{"formula": "Ga(NH2)F2", "sg": "C2/m", "xc": "HSE06+D3", "formation energy per atom [eV atom⁻¹]": -1.53}
{"formula": "LiH", "sg": "P6_3/mmc", "experimental value": "LiH (NaCl type, Fm-3m): formation enthalpy -91 kJ/mol (298 K)", "xc": "r²SCAN", "formation energy per atom [eV atom⁻¹]": -0.45}
{"formula": "Be(OH)F", "sg": "Cc", "xc": "r²SCAN", "maximum electromechanical coupling coefficient k_t² [%]": 15.3, "piezoelectric coefficient e33 along the direction of its maximum [C/m²]": 0.62}
{"formula": "SrTmPb", "sg": "I4/mmm", "xc": "r²SCAN", "density [g cm⁻³]": 7.56, "decomposition energy ΔEd (compound minus competing phases) [meV atom⁻¹]": 16, "D(EF) [per eV per atom]": 0.32}
{"formula": "BiOAt", "sg": "Pnma", "xc": "r2SCAN+rVV10", "electron effective mass [mₑ]": 0.42}
{"formula": "CsSnF5", "sg": "Cm", "xc": "r²SCAN", "formation energy per atom [eV atom⁻¹]": -2.82}
{"formula": "Ga3PTe3", "sg": "Pc", "xc": "r2SCAN+rVV10", "density [g cm⁻³]": 5.43, "decomposition energy ΔEd (compound minus competing phases) [meV atom⁻¹]": 34, "cohesive energy Ec [eV atom⁻¹]": 3.27}
{"formula": "Sr2BiAlO6", "sg": "Fm-3m", "xc": "the Wannier-Mott model (on r2SCAN's masses and permittivity)", "Eb (Wannier-Mott) [eV]": 0.131, "Wannier-Mott exciton radius [Å]": 12.8}